First-principles data

With binary-encounter-Bethe (BEB) theory on G0W0 levels//ωB97X-D3(BJ), we obtain for gaseous RhH(PF3) (name: hydrido(trifluorophosphine)rhodium) (remark: not checked against measurements) an electron-impact ionisation rate coefficient for Maxwellian electrons at kT = 2 eV of 6.7e-16 m³/s, an electron-impact ionisation rate coefficient for Maxwellian electrons at kT = 3 eV of 4.1e-15 m³/s, an electron-impact ionisation rate coefficient for Maxwellian electrons at kT = 5 eV of 2.1e-14 m³/s and an electron-impact ionisation rate coefficient for Maxwellian electrons at kT = 10 eV of 9.6e-14 m³/s. With binary-encounter-Bethe (BEB) theory on G0W0 levels//ωB97X-D3(BJ), we obtain for gaseous n-C5H12 (name: pentane) (remark: not checked against measurements) an electron-impact ionisation rate coefficient for Maxwellian electrons at kT = 2 eV of 2e-16 m³/s, an electron-impact ionisation rate coefficient for Maxwellian electrons at kT = 3 eV of 2.1e-15 m³/s, an electron-impact ionisation rate coefficient for Maxwellian electrons at kT = 5 eV of 1.7e-14 m³/s and an electron-impact ionisation rate coefficient for Maxwellian electrons at kT = 10 eV of 9.8e-14 m³/s. Calculations on gaseous GeH(NH2) (name: amidohydridogermanium) with binary-encounter-Bethe (BEB) theory on G0W0 levels//ωB97X-D3(BJ) (remark: not checked against measurements) yield an electron-impact ionisation rate coefficient for Maxwellian electrons at kT = 2 eV of 4.1e-16 m³/s, an electron-impact ionisation rate coefficient for Maxwellian electrons at kT = 3 eV of 2.7e-15 m³/s, an electron-impact ionisation rate coefficient for Maxwellian electrons at kT = 5 eV of 1.4e-14 m³/s and an electron-impact ionisation rate coefficient for Maxwellian electrons at kT = 10 eV of 6.2e-14 m³/s. With binary-encounter-Bethe (BEB) theory on G0W0 levels//ωB97X-D3(BJ), we obtain for gaseous ReO2F3 (name: trifluorodioxorhenium) (remark: not checked against measurements) an electron-impact ionisation rate coefficient for Maxwellian electrons at kT = 2 eV of 3.1e-17 m³/s, an electron-impact ionisation rate coefficient for Maxwellian electrons at kT = 3 eV of 5.2e-16 m³/s, an electron-impact ionisation rate coefficient for Maxwellian electrons at kT = 5 eV of 5.8e-15 m³/s and an electron-impact ionisation rate coefficient for Maxwellian electrons at kT = 10 eV of 4.5e-14 m³/s. With binary-encounter-Bethe (BEB) theory on G0W0 levels//ωB97X-D3(BJ), we obtain for gaseous ZnEtF (name: ethylfluorozinc) (remark: not checked against measurements) an electron-impact ionisation rate coefficient for Maxwellian electrons at kT = 2 eV of 1.3e-16 m³/s, an electron-impact ionisation rate coefficient for Maxwellian electrons at kT = 3 eV of 1.3e-15 m³/s, an electron-impact ionisation rate coefficient for Maxwellian electrons at kT = 5 eV of 9.8e-15 m³/s and an electron-impact ionisation rate coefficient for Maxwellian electrons at kT = 10 eV of 5.8e-14 m³/s. With binary-encounter-Bethe (BEB) theory on G0W0 levels//ωB97X-D3(BJ), we obtain for gaseous P(CF3) (name: (trifluoromethyl)phosphorus) (remark: not checked against measurements) an electron-impact ionisation rate coefficient for Maxwellian electrons at kT = 2 eV of 1.1e-16 m³/s, an electron-impact ionisation rate coefficient for Maxwellian electrons at kT = 3 eV of 1e-15 m³/s, an electron-impact ionisation rate coefficient for Maxwellian electrons at kT = 5 eV of 7.6e-15 m³/s and an electron-impact ionisation rate coefficient for Maxwellian electrons at kT = 10 eV of 4.5e-14 m³/s. With binary-encounter-Bethe (BEB) theory on G0W0 levels//ωB97X-D3(BJ), we obtain for gaseous CrI2 (name: chromium diiodide) (remark: not checked against measurements) an electron-impact ionisation rate coefficient for Maxwellian electrons at kT = 2 eV of 8e-16 m³/s, an electron-impact ionisation rate coefficient for Maxwellian electrons at kT = 3 eV of 5.7e-15 m³/s, an electron-impact ionisation rate coefficient for Maxwellian electrons at kT = 5 eV of 3.1e-14 m³/s and an electron-impact ionisation rate coefficient for Maxwellian electrons at kT = 10 eV of 1.3e-13 m³/s. With binary-encounter-Bethe (BEB) theory on G0W0 levels//ωB97X-D3(BJ), we obtain for gaseous WHEt5 (name: pentaethylhydridotungsten) (remark: not checked against measurements) an electron-impact ionisation rate coefficient for Maxwellian electrons at kT = 2 eV of 1.3e-15 m³/s, an electron-impact ionisation rate coefficient for Maxwellian electrons at kT = 3 eV of 9.9e-15 m³/s, an electron-impact ionisation rate coefficient for Maxwellian electrons at kT = 5 eV of 6e-14 m³/s and an electron-impact ionisation rate coefficient for Maxwellian electrons at kT = 10 eV of 2.9e-13 m³/s. Calculations on gaseous ZrCl2 (name: zirconium dichloride) with binary-encounter-Bethe (BEB) theory on G0W0 levels//ωB97X-D3(BJ) (remark: not checked against measurements) yield an electron-impact ionisation rate coefficient for Maxwellian electrons at kT = 2 eV of 7.6e-16 m³/s, an electron-impact ionisation rate coefficient for Maxwellian electrons at kT = 3 eV of 4.6e-15 m³/s, an electron-impact ionisation rate coefficient for Maxwellian electrons at kT = 5 eV of 2.4e-14 m³/s and an electron-impact ionisation rate coefficient for Maxwellian electrons at kT = 10 eV of 1.1e-13 m³/s. Calculations on gaseous HfCl3(OSiH3) (name: trichloro(siloxo)hafnium) with binary-encounter-Bethe (BEB) theory on G0W0 levels//ωB97X-D3(BJ) (remark: not checked against measurements) yield an electron-impact ionisation rate coefficient for Maxwellian electrons at kT = 2 eV of 2.9e-16 m³/s, an electron-impact ionisation rate coefficient for Maxwellian electrons at kT = 3 eV of 3.1e-15 m³/s, an electron-impact ionisation rate coefficient for Maxwellian electrons at kT = 5 eV of 2.4e-14 m³/s and an electron-impact ionisation rate coefficient for Maxwellian electrons at kT = 10 eV of 1.3e-13 m³/s. With binary-encounter-Bethe (BEB) theory on G0W0 levels//ωB97X-D3(BJ), we obtain for gaseous Zr(NHMe)4 (name: tetrakis(methylamido)zirconium) (remark: not checked against measurements) an electron-impact ionisation rate coefficient for Maxwellian electrons at kT = 2 eV of 1.4e-15 m³/s, an electron-impact ionisation rate coefficient for Maxwellian electrons at kT = 3 eV of 8.7e-15 m³/s, an electron-impact ionisation rate coefficient for Maxwellian electrons at kT = 5 eV of 4.8e-14 m³/s and an electron-impact ionisation rate coefficient for Maxwellian electrons at kT = 10 eV of 2.2e-13 m³/s. Calculations on gaseous ZrCpBr2 (name: dibromo(cyclopentadienyl)zirconium) with binary-encounter-Bethe (BEB) theory on G0W0 levels//ωB97X-D3(BJ) (remark: not checked against measurements) yield an electron-impact ionisation rate coefficient for Maxwellian electrons at kT = 2 eV of 1.3e-15 m³/s, an electron-impact ionisation rate coefficient for Maxwellian electrons at kT = 3 eV of 8.3e-15 m³/s, an electron-impact ionisation rate coefficient for Maxwellian electrons at kT = 5 eV of 4.6e-14 m³/s and an electron-impact ionisation rate coefficient for Maxwellian electrons at kT = 10 eV of 2.1e-13 m³/s.